First-principles data

SevenNet-0 (machine-learned potential) predicts that the W_Ga defect in cubic gallium phosphide (1 in 16) has an energy of substitution of 1.97 eV.
WC gives tetragonal CsAgCl2 (remark: doubtful: it includes the strain energy of another functional's geometry) a ΔHf of -1.24 eV/atom.
r2SCAN predicts that the V_As^0 defect (site 1 of 2) in In3PAs2 [P2_1, #4] (24-atom cell) has a calculated energy gap between occupied and unoccupied states of 0.000 eV.
HSE06 gives CoRhAs2S2 [P21] a ΔHf of -0.67 eV/atom.
HSE06 gives Ag substituting for Si in C40 CrSi2 [P6222] (1 in 18) (remark: doubtful: a missing or small moment may come from starting with too little spin, or none) an energy of substitution of 3.74 eV.
PBEsol predicts that Ba2Ru7O18 [P-1] has an electronic density of states near the Fermi level (within about 0.4 eV) of 0.628 states/eV per atom, a maximum local spin moment of 0.000 μB and a spin polarization near EF of -1.71 %.
LDA gives the AuCu3-type YTl3(111) surface (8.1 Å film) (remark: doubtful: it includes the strain energy of another functional's geometry) a surface energy of 0.83 J/m^2.
r²SCAN+SOC predicts that the Ti_Hf^0 defect in HfZrTi3N5 [I4mm, #107] (50-atom cell, from the pure elements) (remark: doubtful: it includes the strain energy of another functional's geometry) has an E_form of -0.08 eV.